Computed values

According to rev-vdW-DF2//r2SCAN+rVV10, the reaction Ru(tmm)(CO)3 → Ru(tmm)(CO)2* + CO (Ru(tmm)(CO)3 = tricarbonyl(trimethylenemethane)ruthenium) at a full inhibitor layer of trimethoxy(propyl)silane (bound by Si(nPr)(OMe)3 + H* → SiC5H13O2* + CH4O; 2.0 per nm²), less one molecule per cell, on native oxide of tungsten, modeled as amorphous WO3 with 4.1 OH per nm² (surface cell area 1.46 nm²) (remark: not checked against measurements; from a constrained structure, not a true saddle; one patch of a glass that a learned potential made) has a transition-state energy (relative to the separated reactants) of 1.50 eV, an activation barrier (from the adsorbed state) of 2.25 eV and a shift of the transition-state energy by the inhibitor (inhibited less uninhibited surface, each at its best site) of 0.44 eV.

At the PBEsol + Boltzmann transport with a constant mean free path level, HfCo2Si2 in #139 (DFT-r2SCAN optimised crystal structure) (remark: the same calculation in r2SCAN missed its lab check) shows an apparent carrier density from the size of the mean Hall coefficient at 295 K of 40.6 ×10²² cm⁻³ and a Hall mobility at 295 K per nm of mean free path of 0.126 cm²/(V s).

At the RPBE//rev-vdW-DF2 level, AlHF2(ads) → AlF2(ads) + H(ads) on the W(110) surface shows an activation barrier from the adsorbed reactant of 0.03 eV and an energy of the transition state relative to the gas-phase reactant of -1.92 eV.

At the B2GP-PLYP-D3(BJ)//ωB97X-D3(BJ) level, CF3CH⁻ formation by electron attachment to gas-phase CF3CH2 with loss of a neutral hydrogen atom (parent molecule: 2,2,2-trifluoroethyl radical) (remark: not checked against measurements) shows a thermochemical threshold energy at 0 K of 2.82 eV.

According to scalar-relativistic CCSD(T), the silicon–indium neutral-atom pair in isolation (lowest-lying state found, measured from the free-atom dissociation limit) (remark: not checked against measurements) has an interaction energy (1.3 Å apart) of 30.54 eV, an interaction energy (1.4 Å apart) of 20.40 eV, an interaction energy (1.5 Å apart) of 13.48 eV, an interaction energy (1.6 Å apart) of 8.649 eV, an interaction energy (1.8 Å apart) of 2.908 eV and an interaction energy (2 Å apart) of 0.206 eV.

According to ωB97M-V//ωB97X-D3(BJ), the gas-phase dissociative ionization e⁻ + AlH2(OtBu) → AlH2 + OtBu⁺ (rearranged) + 2 e⁻ (remark: not checked against measurements) has a thermochemical threshold energy at 0 K of 10.89 eV.

At the HSE06 on r2SCAN geometries level, Mo_i in a-SiBCN:H (8% H) (lowest-energy site per supercell, averaged over supercells) (remark: not checked against measurements; the glass is a bond-switching model; the guest binds to a flaw of the glass in some cells; charge or spin leaves the guest in some cells) shows a transition level above valence band (+2/+1) of 0.70 eV.

At the HSE06 on r2SCAN geometries level, a Zn atom (bonded to 4 O; 3.50 Å from the defect) at interstitial H (charge -1; as H on metal; nearest metals Ga at 1.6 Å, Ga at 2.5 Å, Ga at 2.8 Å, Ga at 3.0 Å and Ga at 3.3 Å) in a-GaZnO (Ga:Zn = 5:1) (remark: such values missed their lab check; a learned potential made the glass; usually not the lowest form at this charge; the sign means little, as η is near 1) shows a quadrupole coupling C_Q of ⁶⁷Zn of -19.0 MHz.